According to r²SCAN+rVV10, a surface Co atom (bonded to 9 Co, and to 2 C of the adsorbate; 0.1 Å above the adsorbate-free surface's top heavy atom; one of 3 alike) beside intact adsorbed thiophene on bare Co(0001) (coverage 1.19 per nm²) (remark: at best metastable, as a reacted form is lower) has a minimum Co–Co bond length of 2.41 angstrom, a longest Co–Co bond length of 2.64 angstrom, a shortest Co(surface)–C(adsorbate) bond length of 1.99 angstrom and a longest Co–C bond length to the adsorbate of 2.18 angstrom.